optB88-vdW//rev-vdW-DF2 run on MoCl5* → MoCl4* + Cl* on Mo(110) precovered with 3.6 CH3/nm², 1.12 nm² of surface per periodic cell (remark: the same calculation in rev-vdW-DF2 missed its lab check on clean surfaces' barriers; a bond is so stretched that an adsorbate may be little more than its pieces; an adsorbed state may be short-lived; it may split as it lands; the saddle has no imaginary mode on a rigid slab; the layer rearranges into a higher form than its reference, and a lower one may exist) finished: activation barrier from the adsorbed reactant = 0.25 eV
RPBE//rev-vdW-DF2 run on COH(ads) → CO(ads) + H(ads) on Si-terminated CoSi2(111) finished: activation barrier from the adsorbed reactant = 0.59 eV
RPBE//rev-vdW-DF2 run on CH3F* dissociation to CH3* + F* at the (0001) surface of ruthenium (remark: the reactant is unbound in this method, so this means little) finished: activation barrier from the adsorbed reactant = 1.58 eV
RPBE//rev-vdW-DF2 run on fluorine abstraction from adsorbed Al(N(CH3)2)3F by the aluminum/rhodium-terminated (110) face of RhAl to leave Al(N(CH3)2)3 and F on the surface finished: activation barrier from the adsorbed reactant = 0.61 eV
rev-vdW-DF2 run on CF3C(O)2CHC(O)CF2O* dissociation to CF2C(O)CHC(CF3)(O)O* + O* at the (111) surface of copper (remark: this method missed its lab check) finished: activation barrier from the adsorbed reactant = 1.57 eV
RPBE//rev-vdW-DF2 run on TaBr* + * → Ta* + Br* on Al-terminated Al3Ta(110), with * a surface site finished: activation barrier from the adsorbed reactant = 0.98 eV
optB88-vdW//rev-vdW-DF2 run on dissociation of adsorbed SiFI into SiF* and I* on Si-terminated C54 TiSi2(111) (remark: the same calculation in rev-vdW-DF2 missed its lab check; the saddle has no imaginary mode on a rigid slab) finished: activation barrier from the adsorbed reactant = 0.40 eV
optB88-vdW//rev-vdW-DF2 run on reaction Ru(acac)2(CO)2* → Ru(CH3C(O)CC(CH3)O)(acac)(CO)2* + H* on Ru/Si-terminated CsCl-type RuSi(110), acac: acetylacetonate (remark: the same calculation in rev-vdW-DF2 missed its lab check) finished: activation barrier from the adsorbed reactant = 1.07 eV, energy of the transition state relative to the gas-phase reactant = 0.00 eV
rev-vdW-DF2 run on CH3CH* dissociation to CH3C* + H* on the NiAl(110) surface exposing both Al and Ni (remark: this method missed its lab check) finished: activation barrier from the adsorbed reactant = 0.34 eV
r2SCAN+rVV10//rev-vdW-DF2 run on reaction Ti(N(CH3)2)Cl2* → Ti(N(CH3)2)Cl* + Cl* on Al-terminated Al3Ti(110) (remark: the same calculation in rev-vdW-DF2 missed its lab check; may include the slab's own magnetism) finished: activation barrier from the adsorbed reactant = 0.31 eV
optB88-vdW//rev-vdW-DF2 run on reaction CH* → C* + H* on Si-terminated MnP-type RhSi(011) (axes b < a < c) (remark: the same calculation in rev-vdW-DF2 missed its lab check) finished: activation barrier from the adsorbed reactant = 1.43 eV
RPBE//rev-vdW-DF2 run on dissociation step Mo(CO)2(a) → Mo(CO)(a) + CO(a) on the Si-terminated (10-11) slab of hexagonal MoSi2 (remark: the surface itself rearranges; only an estimate, as no saddle converged) finished: activation barrier from the adsorbed reactant = 0.57 eV
rev-vdW-DF2 run on reaction Pt(MeCp)* → Pt(cyclo[C(CH2)CHCHCHCH])* + H* on Si-terminated PtSi(011) (axes b < a < c) (remark: this method missed its lab check) finished: activation barrier from the adsorbed reactant = 0.59 eV
rev-vdW-DF2 run on bond scission in MoO(NH2)(OH)* to give MoO(NH2)* and OH* on a β-Mo2N(001) slab terminated by Mo and N atoms (remark: this method missed its lab check) finished: activation barrier from the adsorbed reactant = 0.42 eV
r2SCAN+rVV10//rev-vdW-DF2 run on the reaction SiCl3F* → SiCl3* + F* on Si-terminated tetragonal WSi2(112) (remark: the same calculation in rev-vdW-DF2 missed its lab check; a lower path, on which other bonds change too, may exist; only an estimate, as no saddle converged) finished: activation barrier from the adsorbed reactant = 0.88 eV, energy of the transition state relative to the gas-phase reactant = 0.47 eV
rev-vdW-DF2 run on CCF* → CF* + C* on Ir(111) (remark: this method missed its lab check; the saddle has no imaginary mode on a rigid slab; DFT didn't follow the whole path) finished: activation barrier from the adsorbed reactant = 0.51 eV
RPBE//rev-vdW-DF2 run on decomposition of adsorbed SiCl3OC(CH3)(CHC(CH3)(O)) to adsorbed acetylacetonate and adsorbed SiCl3 on the silicon-terminated (111) surface of NiSi2, acac: acetylacetonate (remark: a lower, chelated state may have been missed; only an estimate, as no saddle converged) finished: activation barrier from the adsorbed reactant = 1.36 eV
r2SCAN+rVV10//rev-vdW-DF2 run on the reaction Al(CH3)Cl* → AlCl* + CH3* on Rh(111) (remark: the same calculation in rev-vdW-DF2 missed its lab check; the slab's lower magnetic state isn't used) finished: activation barrier from the adsorbed reactant = 0.17 eV
r2SCAN+rVV10//rev-vdW-DF2 run on SiH3CH3* dissociation to SiH2CH3* + H* at the (110) surface of tungsten (remark: the same calculation in rev-vdW-DF2 missed its lab check; it probably has a faster way to split) finished: activation barrier from the adsorbed reactant = 0.02 eV, energy of the transition state relative to the gas-phase reactant = -3.30 eV
RPBE//rev-vdW-DF2 run on reaction CCCC* → 2 C2* on Al-terminated θ-CuAl2(001) (remark: the surface itself rearranges) finished: activation barrier from the adsorbed reactant = 1.33 eV
rev-vdW-DF2 run on the reaction SiCl3* → SiCl2* + Cl* on Co/Si-terminated CoSi(100) (remark: this method missed its lab check) finished: activation barrier from the adsorbed reactant = 0.12 eV
optB88-vdW//rev-vdW-DF2 run on CH3C(C)O* → CH3CO* + C* on Co(0001) (remark: the same calculation in rev-vdW-DF2 missed its lab check) finished: activation barrier from the adsorbed reactant = 0.81 eV
r2SCAN+rVV10//rev-vdW-DF2 run on Si2H6* → SiH3SiH2* + H* on Si-terminated TiSi(210) (b < c < a) (remark: the same calculation in rev-vdW-DF2 missed its lab check; an adsorbate has partly split; the barrier may be far too high, as the path may not begin at the reactant's lowest pose) finished: activation barrier from the adsorbed reactant = 0.59 eV
optB88-vdW//rev-vdW-DF2 run on SiH3CH3(ads) → SiH2CH3(ads) + H(ads) on Si-terminated IrSi(011) (axes b < a < c) (remark: the same calculation in rev-vdW-DF2 missed its lab check; the saddle has no imaginary mode on a rigid slab; it probably has a faster way to split; the saddle is mainly another motion than the bond's breaking) finished: activation barrier from the adsorbed reactant = 0.04 eV, energy of the transition state relative to the gas-phase reactant = -0.37 eV
optB88-vdW//rev-vdW-DF2 run on Ta(NH)I2(ads) → TaI2(ads) + NH(ads) on ε-TaN(10-11) (N termination) (remark: the same calculation in rev-vdW-DF2 missed its lab check; the saddle has no imaginary mode on a rigid slab) finished: activation barrier from the adsorbed reactant = 1.01 eV
rev-vdW-DF2 run on CH3(ads) → CH2(ads) + H(ads) on NiSi(010) (Ni/Si termination, b < a < c) (remark: this method missed its lab check) finished: activation barrier from the adsorbed reactant = 1.44 eV